| Compound | System | Method | Remark | Energy penalty for interstitial occupancy by O relative to its most stable state there [eV] |
|---|---|---|---|---|
| O diffusion along the coincidence interface of Rh(111) with β-Si<sub>3</sub>N<sub>4</sub>(0001) | surface cell ratio 25:3, misorientation 30°, ε1 = 2% and ε2 = 2% in Si<sub>3</sub>N<sub>4</sub> | r2SCAN meta-GGA | this method missed its lab check; an idealized interface; metastable, as the host can rebuild around the defect | 0.23 |